Task: estimate the r²SCAN result for barium aluminate (BaAl2O4) (I-4).
Answer: enthalpy of formation -3.27 eV per atom
When BaAl2O4 (P63) is measured, the formation enthalpy is -2326 kJ/mol.

Task: estimate the r²SCAN result for tribarium silicate (Ba3SiO5) (I4/mcm).
Answer: enthalpy of formation -3.16 eV per atom

Q: What does r²SCAN give for Sc2CBr (R-3m)?
A: The enthalpy of formation is -1.18 eV per atom.

Q: What does r²SCAN give for dicobalt boride (Co2B) (I4/mcm)?
A: The enthalpy of formation is -0.18 eV per atom.

Q: What does r2SCAN+U give for FeCrO3 (R32)?
A: The enthalpy of formation is -2.02 eV per atom.

Task: estimate the r²SCAN result for manganese arsenide (MnAs) (P63/mmc).
Answer: enthalpy of formation -0.42 eV per atom
In experiments on MnAs (NiAs type, P63/mmc), the formation enthalpy is -57.7 kJ/mol (298 K).

Task: estimate the r²SCAN result for Ba2TcO4 (I4/mmm).
Answer: enthalpy of formation -2.57 eV per atom

Task: estimate the r2SCAN+rVV10 result for LaMnAsO (R-3m).
Answer: enthalpy of formation -2.13 eV per atom